Simulation summary

## sodium bismuthide (P6_3/mmc)
r2SCAN+rVV10 results
magnetic moment per atom: 0.00 μB per atom

## LuZnGaO4 (R3m)
HSE results
calculated Eg^dir: 4.10 eV

## MnNi6O7 (C2/m)
r2SCAN+U results
average volume per atom: 9.4 Å3/atom

## ZnNiCo3O8 (R3m)
r2SCAN+U results
remark: the magnetic order is undecided
maximum local magnetic moment: 0.36 Bohr magnetons
saturation magnetisation μ_0M_s: 0.09 T
magnetic energy difference ΔE = E_other − EFM (lowest-energy other order): 0.0 meV per magnetic atom